Calculated properties

According to PBEsol, P substituting for Si (next to 2 Ge and 2 Si) in Ge3Si5 (P-4m2) (1 in 20) has a calculated E$_{LUMO}$ − E$_{HOMO}$ of 0.000 eV.